First-principles data

When O4SiW in I4_1md, no. 109 is calculated with PET-OMat-S (machine-learned potential), the volume is 10.2 Å³ per atom.

We ran B1WC on ordered Sc0.5In0.5N in Cmmm, no. 65 (superlattice period 1 + 1) and found that its calculated band gap is 2.50 eV.

When AlAsCsH in P3m1, no. 156 is calculated with PBEsol, the volume is 24.2 Å³ per atom.

When FeMoTa2 in P4/mmm, no. 123 is calculated with LDA, the density of states within about 0.4 eV of the Fermi level is 0.745 states/eV per atom, the spin polarisation near the Fermi level is 8.09 %, the shear modulus (Hill average) is 86.32 GPa, the Young's modulus (Hill average) is 232.7 GPa, the elastic constant C11 is 418.7 GPa and the elastic constant C12 is 181.2 GPa.

We ran PBEsol on AlHfTi6 in P-6m2, no. 187 (superlattice period 1 + 1) and found that its volume is 17.1 Å³ per atom.

When GeSeSnTe in R3m, no. 160 is calculated with PBEsol, the formation energy is -0.26 eV per atom.

When Co2Cu2PdPt in P-4m2, no. 115 is calculated with r2SCAN (remark: doubtful: it includes the strain energy of another functional's geometry), the formation energy is 0.49 eV per atom.

When HfIr in P4/mmm, no. 123 is calculated with HSE06, the density of states within about 0.4 eV of the Fermi level is 0.502 states/eV per atom.

We ran r²SCAN+rVV10 on AuBaCu2Pt2 in Cccm, no. 66 and found that its volume is 18.6 Å³ per atom.

When MoNbS4 in R3m, no. 160 (superlattice period 2 + 2) is calculated with GFN1-xTB (tight binding), the density of states within about 0.4 eV of the Fermi level is 0.461 states/eV per atom.

When Au2CaSn2 in C2/m, no. 12 is calculated with HSE06, the calculated band gap is 0.00 eV.

When CCa6Mg2N in P4/mmm, no. 123 (superlattice period 2 + 2) is calculated with LDA (remark: doubtful: it includes the strain energy of another functional's geometry), the formation energy is -0.30 eV per atom.